| compound | symmetry | functional | remark | result |
|---|---|---|---|---|
| Ti2Rh6H | Fm-3m, No. 225 | r²SCAN | - | average Bader volume of Ti 9.0 Å3; average Bader volume of Rh 15.6 Å3; average Bader volume of H 2.3 Å3 |
| RhPd4 | R-3m, No. 166 | r²SCAN | - | local magnetic moment on Rh 1.27 μB |
| C13H9ClOS | P21, No. 4 | r2SCAN + SOC | - | hole-band spin splitting 0.00 meV; spin-splitting energy ΔE (CB) 0.00 meV |
| MAX-phase Mn2GaC | - | r²SCAN | - | distance between the nearest manganese and carbon atoms 1.98 Å; distance between the nearest manganese and gallium atoms 2.65 Å |
| PrCo4B4 | P42/n, No. 86 | r²SCAN | - | Pr 5d orbital occupancy per atom 2.2; EF-referenced center of mass of the occupied Pr 5d partial DOS -3.68 eV; Co 3d orbital occupancy per atom 7.8; EF-referenced center of mass of the occupied Co 3d partial DOS -2.43 eV; B 2p orbital occupancy per atom 2.5; EF-referenced center of mass of the occupied B 2p partial DOS -4.34 eV |
| Tm2CdGe2 | P4/mbm, No. 127 | r²SCAN | - | reflectance dip wavelength 700 nm; reflectance at the dip 46 % |
| Ca3MnI8 | R-3m, No. 166 | r2SCAN+U+rVV10 | - | average Bader volume of Ca 14.4 Å3; average Bader volume of Mn 14.1 Å3; average Bader volume of I 50.6 Å3 |
| Ba5Al9 | R-3m, No. 166 | r²SCAN | metallic, and in good metals electrons carry most of the heat | Pugh's ratio B/G 1.30; P-wave velocity VP 4.48 km/s; speed of sound (transverse waves) 2.76 km/s; average acoustic velocity 3.04 km/s; Debye temperature θD 298 K; minimal lattice thermal conductivity (k_min) 0.60 W/m·K |